{"formula": "P63/mmc Lu(10-11) on F-43m NbRuSb(110)", "xc": "r2SCAN+rVV10", "remark": "this method failed a lab check: work of separation", "work per unit area to separate the interface into two free surfaces [J/m^2]": 3.27}
{"formula": "ZnTe(100)/InP(100) heterojunction, coincidence cell 2", "xc": "hybrid DFT (HSE06)", "remark": "this method missed its lab check", "conduction band offset (film relative to the substrate) [eV]": 1.30}
{"formula": "CaTiO₃(100)/cubic CdSe(110) heterojunction", "xc": "r2SCAN+rVV10 with HSE06 band edges", "valence band offset (film relative to the substrate) [eV]": -2.15, "conduction band offset (film relative to the substrate) [eV]": 0.38}
{"formula": "Te(101̄0)/LuPO₄(100) junction", "xc": "r2SCAN+rVV10", "work per unit area to separate the interface into two free surfaces [J/m^2]": 0.38, "shortest distance across the interface [angstrom]": 3.29, "interfacial dipole [eV]": -0.86}
{"formula": "B₁₃C₂(011̄2)/CoGa(110) junction", "xc": "r2SCAN+rVV10", "work per unit area to separate the interface into two free surfaces [J/m^2]": 3.07, "shortest distance across the interface [angstrom]": 1.98, "contact potential difference (CPD) [eV]": 0.41}
{"formula": "Ag₃Sn/Ge(111) interface", "xc": "DFT (r2SCAN)", "specific interfacial energy [J/m^2]": 0.56}
{"formula": "RuB₂/InGaP₂(110) interface", "xc": "DFT (r2SCAN)", "specific interfacial energy [J/m^2]": 0.72}
{"formula": "SmRh(100)/NaCl(100) junction", "xc": "r2SCAN+rVV10", "shortest distance across the interface [angstrom]": 2.56, "interfacial dipole [eV]": 1.44}
{"formula": "PtSSe on WTeS", "xc": "HSE06 with r2SCAN's spin-orbit shift", "calculated energy gap of the bottom layer [eV]": 1.649, "calculated energy gap of the top layer [eV]": 2.111}
{"formula": "film of FePt(001) on MgAl₂O₄(110)", "xc": "r2SCAN+rVV10 with HSE06 band edges", "remark": "this method failed a lab check: a barrier's change between two metals on one substrate", "Schottky barrier height for electrons [eV]": 2.69, "Schottky barrier height for holes [eV]": 4.58}
{"formula": "YIr₂(111)/RuTe₂(111) junction", "xc": "r2SCAN+rVV10", "remark": "this method failed a lab check: work of separation", "work per unit area to separate the interface into two free surfaces [J/m^2]": 2.81}
{"formula": "Nb₅Si₃/Si(001) interface, with interfacial In", "xc": "r2SCAN with HSE06 band edges", "remark": "this method failed its lab check", "Schottky barrier height for electrons [eV]": 0.52, "Schottky barrier height for holes [eV]": 0.59}
{"formula": "Bi(0001) on WSi2(001) (molybdenum disilicide structure)", "xc": "r2SCAN+rVV10", "reversible work per unit area to separate the interface into two free surfaces [J/m^2]": 0.97, "work of adhesion (limited to the metal's work of cohesion) [J/m^2]": 0.62, "equilibrium wetting angle θeq [degrees]": 0, "interfacial distance [angstrom]": 2.45}
{"formula": "Pm-3m RuAl(111) on P-3m1 HfSe2(0001)", "xc": "r2SCAN+rVV10", "shortest distance across the interface [angstrom]": 2.33, "interfacial dipole [eV]": -0.29}
{"formula": "PtSi(110)/Si(111) interface with interstitial F", "case": "incorporated dose: 0.65x10^14 at/cm2", "xc": "DFT (r2SCAN)", "remark": "another sort of site lies lower; a nearly equal site gives another shift; an idealized interface; this method failed its lab check", "E(impurity at interface) − E(impurity in bulk Si) [eV]": -1.67, "energy of segregation to the interface from within PtSi [eV]": -2.71, "n-type SBH modulation by the interfacial dopant, relative to the undoped contact [eV]": 0.05}
{"formula": "a-Al₀.₆Ga₀.₄O₁.₅/4H-SiC heterojunction", "xc": "DFT (r2SCAN)", "remark": "a learned potential made the glass", "mass density of the insulator [g/cm^3]": 3.702, "electronic dielectric constant of the gate insulator": 2.876}